Formula & System & Theory & Remark & Transition level above valence band of 4H-SiC (0/-1) [eV] \\
\hline
Al substituting for Si close to the interface of SiO2 with the polar 4H-SiC surfaces & SiO2/4H-SiC(0001) (Si-face), interface 1, depth 0.6 Å in the 4H-SiC, coordinated by 3 C + 1 O & r2SCAN & one site in one model; the same calculation in HSE06 missed its lab check & 0.12 \\